First-principles data

Ba3Zn2As2P2 (C2/m) by r2SCAN+rVV10 → interband ε_2 at 0.5 eV 0.46, interband ε_2 at 0.75 eV 0.60, interband ε_2 at 1 eV 0.76, interband ε_2 at 1.25 eV 1.7, interband ε_2 at 1.5 eV 1.9, interband ε_2 at 2 eV 4.0
intermetallic Sr2IrPt3Sn4 (P-4m2, #115) by r2SCAN → interband ε_2 at 0.5 eV 53, interband ε_2 at 0.75 eV 43, interband ε_2 at 1 eV 39, interband ε_2 at 1.25 eV 31, interband ε_2 at 1.5 eV 23, interband ε_2 at 2 eV 13
SnTa3Se6 (P63/mcm) by r2SCAN → interband ε_2 at 3 eV 12, interband ε_2 at 5 eV 13
samarium nickel antimonide (SmNi2Sb2) (P4/nmm, #129) by r2SCAN → interband ε_2 at 0.5 eV 51, interband ε_2 at 0.75 eV 48, interband ε_2 at 1 eV 26, interband ε_2 at 1.25 eV 21, interband ε_2 at 1.5 eV 19, interband ε_2 at 2 eV 18
intermetallic CaNiSn2 (Cmcm, #63) by r2SCAN → interband ε_2 at 0.5 eV 31, interband ε_2 at 0.75 eV 27, interband ε_2 at 1 eV 20, interband ε_2 at 1.25 eV 19, interband ε_2 at 1.5 eV 18, interband ε_2 at 2 eV 18
intermetallic CaMg5Rh6 (Immm, #71) by r2SCAN → interband ε_2 at 0.5 eV 55, interband ε_2 at 0.75 eV 33, interband ε_2 at 1 eV 20, interband ε_2 at 1.25 eV 13, interband ε_2 at 1.5 eV 9.7, interband ε_2 at 2 eV 12
Ni3VS4 (P-43m) by r2SCAN → interband ε_2 at 3 eV 10, interband ε_2 at 5 eV 1.7
intermetallic Ca2MgZn3Ga4 (P-4m2, #115) by r2SCAN → interband ε_2 at 0.5 eV 35, interband ε_2 at 0.75 eV 24, interband ε_2 at 1 eV 15, interband ε_2 at 1.25 eV 14, interband ε_2 at 1.5 eV 17, interband ε_2 at 2 eV 19
intermetallic Ca3Pd8Pt (R-3m, #166) by r2SCAN → interband ε_2 at 0.5 eV 62, interband ε_2 at 0.75 eV 50, interband ε_2 at 1 eV 59, interband ε_2 at 1.25 eV 35, interband ε_2 at 1.5 eV 25, interband ε_2 at 2 eV 18
zirconium nickel carbide (Zr3NiC) (Cmcm, #63) by r2SCAN → interband ε_2 at 0.5 eV 59, interband ε_2 at 0.75 eV 44, interband ε_2 at 1 eV 34, interband ε_2 at 1.25 eV 32, interband ε_2 at 1.5 eV 29, interband ε_2 at 2 eV 18
intermetallic MgPd6Au2 (C2/m, #12) by r2SCAN → interband ε_2 at 0.5 eV 105, interband ε_2 at 0.75 eV 58, interband ε_2 at 1 eV 42, interband ε_2 at 1.25 eV 36, interband ε_2 at 1.5 eV 26, interband ε_2 at 2 eV 18
intermetallic TaNbMnFe (F-43m, #216) by r2SCAN → interband ε_2 at 0.5 eV 67, interband ε_2 at 0.75 eV 46, interband ε_2 at 1 eV 36, interband ε_2 at 1.25 eV 30, interband ε_2 at 1.5 eV 32, interband ε_2 at 2 eV 34
intermetallic BaPt4In4 (P4_2/nmc, #137) by r2SCAN → interband ε_2 at 3 eV 8.6, interband ε_2 at 5 eV 5.3
Ba3Pt2Zn2As4 (P-3m1) by r2SCAN+rVV10 → interband ε_2 at 3 eV 6.4, interband ε_2 at 5 eV 8.9
strontium copper silicide (Sr2Cu3Si5) (Ibam, #72) by r2SCAN → interband ε_2 at 0.5 eV 85, interband ε_2 at 0.75 eV 47, interband ε_2 at 1 eV 27, interband ε_2 at 1.25 eV 17, interband ε_2 at 1.5 eV 14, interband ε_2 at 2 eV 19
lanthanum yttrium scandium selenide (La3Y3ScSe8) (R-3m, #166) by r2SCAN+rVV10 → interband ε_2 at 3 eV 0.94, interband ε_2 at 5 eV 7.6
Ni2PdSi (Cmcm) by r2SCAN → interband ε_2 at 0.5 eV 58, interband ε_2 at 0.75 eV 41, interband ε_2 at 1 eV 29, interband ε_2 at 1.25 eV 23, interband ε_2 at 1.5 eV 23, interband ε_2 at 2 eV 18
intermetallic NiZn8 (I4/mmm, #139) by r2SCAN → interband ε_2 at 3 eV 17, interband ε_2 at 5 eV 3.9
Y4GaTe2S (P2/m, #10) by r2SCAN+rVV10 → interband ε_2 at 0.5 eV 9.5, interband ε_2 at 0.75 eV 15, interband ε_2 at 1 eV 18, interband ε_2 at 1.25 eV 13, interband ε_2 at 1.5 eV 12, interband ε_2 at 2 eV 7.8
AgHf4S8 (R-3m) by r2SCAN → interband ε_2 at 3 eV 8.3, interband ε_2 at 5 eV 5.0
intermetallic YIrAl2 (Cmcm, #63) by r2SCAN → interband ε_2 at 0.5 eV 47, interband ε_2 at 0.75 eV 28, interband ε_2 at 1 eV 26, interband ε_2 at 1.25 eV 24, interband ε_2 at 1.5 eV 19, interband ε_2 at 2 eV 18
Ca2BiAs (P4/mmm) by r2SCAN+rVV10 → interband ε_2 at 3 eV 7.3, interband ε_2 at 5 eV 8.3
intermetallic Sr2IrCu (R3m, #160) by r2SCAN+rVV10 → interband ε_2 at 3 eV 8.5, interband ε_2 at 5 eV 2.9
intermetallic Ca2PdSn8 (P4/mmm, #123) by r2SCAN → interband ε_2 at 3 eV 10, interband ε_2 at 5 eV 5.2
intermetallic Ca2Pt4GaSn3 (P-4m2, #115) by r2SCAN → interband ε_2 at 3 eV 6.1, interband ε_2 at 5 eV 6.5
yttrium rhodium iridium boride (YRhIr2B) (P4/mmm, #123) by r2SCAN → interband ε_2 at 3 eV 21, interband ε_2 at 5 eV 11
molybdenum nickel phosphide (MoNiP) (Pnma, #62) by r2SCAN → interband ε_2 at 3 eV 18, interband ε_2 at 5 eV 9.8
intermetallic Ag6Zn5Al (Cmmm, #65) by r2SCAN → interband ε_2 at 0.5 eV 31, interband ε_2 at 0.75 eV 7.8, interband ε_2 at 1 eV 3.2, interband ε_2 at 1.25 eV 1.7, interband ε_2 at 1.5 eV 1.7, interband ε_2 at 2 eV 11
magnesium gallium phosphide (MgGa2P2) (P6_3/mmc, #194) by r2SCAN → interband ε_2 at 0.5 eV 0.00, interband ε_2 at 0.75 eV 0.03, interband ε_2 at 1 eV 0.19, interband ε_2 at 1.25 eV 0.21, interband ε_2 at 1.5 eV 0.19, interband ε_2 at 2 eV 1.6
BaPdBi2 (Cmmm) by r2SCAN+rVV10 → interband ε_2 at 0.5 eV 32, interband ε_2 at 0.75 eV 35, interband ε_2 at 1 eV 42, interband ε_2 at 1.25 eV 25, interband ε_2 at 1.5 eV 18, interband ε_2 at 2 eV 15
lithium nickel palladium hydride (Li2NiPdH6) (Fm-3m, #225) by r2SCAN → interband ε_2 at 0.5 eV 83, interband ε_2 at 0.75 eV 20, interband ε_2 at 1 eV 11, interband ε_2 at 1.25 eV 8.2, interband ε_2 at 1.5 eV 7.4, interband ε_2 at 2 eV 15
strontium rhodium silicide (SrRhSi2) (Cmcm, #63) by r2SCAN → interband ε_2 at 0.5 eV 41, interband ε_2 at 0.75 eV 32, interband ε_2 at 1 eV 22, interband ε_2 at 1.25 eV 18, interband ε_2 at 1.5 eV 15, interband ε_2 at 2 eV 8.5